{"compound": "Sn3SSe5", "space_group": "R3, rhombohedral", "system": "2D sheet, 2L", "method": "DFT (LDA)", "electron band mass [mₑ]": 0.30}
{"compound": "Lu2AlGaO6", "space_group": "R3, rhombohedral", "method": "DFT-PBEsol", "electron band mass [mₑ]": 0.38}
{"compound": "GeTiN2O", "space_group": "P21, monoclinic", "method": "DFT-PBEsol", "electron band mass [mₑ]": 3.11}
{"compound": "HfZrTi2O8", "space_group": "I-4, tetragonal", "method": "DFT-r2SCAN", "electron band mass [mₑ]": 5.07}
{"compound": "Hf2ZrS4Se2", "space_group": "C2/m, monoclinic", "system": "2D sheet, 1L", "method": "vdW-DF-cx", "remark": "doubtful", "electron band mass [mₑ]": 0.44}
{"compound": "rhombohedral bismuth triselenide", "space_group": "R-3m, rhombohedral", "system": "2D sheet, 2L", "method": "r2SCAN+D3(BJ)", "electron band mass [mₑ]": 0.12}
{"compound": "In2SeS", "space_group": "P-3m1, trigonal", "system": "2D sheet, 2L", "method": "PBEsol+D3", "electron band mass [mₑ]": 0.16}
{"compound": "Zn4Se2STe", "space_group": "Pmm2, orthorhombic", "method": "GLLB-SC", "electron band mass [mₑ]": 0.13}
{"compound": "Pb8Se5S3", "system": "2D sheet", "method": "revTPSS", "electron band mass [mₑ]": 0.14}
{"compound": "BaCa2As2", "space_group": "Cmc21, orthorhombic", "method": "RPBE", "electron band mass [mₑ]": 0.36}
{"compound": "CsLi2AuS2", "space_group": "C2/m, monoclinic", "method": "DFT (LDA)", "electron band mass [mₑ]": 0.54}
{"compound": "WSSe", "space_group": "Cm, monoclinic", "system": "2D sheet, 1L", "method": "r2SCAN+D3(BJ)", "electron band mass [mₑ]": 0.31}